KTP-type RbTiO(PO4), O(i) | r2SCAN with HSE06 band edges | transition level above valence band (+2/+1): 1.22 eV
orthorhombic-I ZrO2, V(Zr) | HSE (remark: further charges may be stable) | transition level above valence band (+2/+1): 1.06 eV | transition level below conduction band (+2/+1): 4.32 eV | transition level above valence band (+1/0): 1.33 eV | transition level below conduction band (+1/0): 4.05 eV
rhombohedral ScWN3 (space group No. 161), Sc(i) | r2SCAN with HSE06 band edges (remark: further charges may be stable) | transition level above valence band (+3/+1): 1.92 eV | transition level below conduction band (+3/+1): 0.52 eV
trigonal Mg2SiO4 (space group No. 164), V(O), atomic position 6i: 0.19, 0.81, 0.22 | HSE (remark: further charges may be stable) | transition level above valence band (+2/0): 3.51 eV | transition level below conduction band (+2/0): 3.16 eV